Calculated properties

Task: estimate the DFT (r2SCAN) result for the (10-14) surface of Sr2ZnSn3 (P63/mmc).
Answer: surface energy σ 0.66 J/m^2